First-principles data

DFT-r2SCAN predicts that an O atom (of a hydroxyl; neighbours Zn at 2.07 Å (which has 5 O), In at 2.09 Å (4 O); H at 0.968 Å; 0.97 Å from the defect) at an O vacancy holding two H (charge +2; as one H on metal and a hydroxyl; the missing O was bonded to 2 In, 1 Ga and 1 Zn; nearest metals Zn at 2.0 Å, Ga at 2.1 Å, In at 2.6 Å, In at 2.7 Å and Ga at 3.3 Å) in low-density non-crystalline InGaZnO4 (mass density 4.75 g/cm³) (remark: such values missed their lab check; a learned potential made the glass) has an oxygen-17 quadrupolar coupling C_Q of 7.75 MHz and an EFG asymmetry parameter η of 0.61.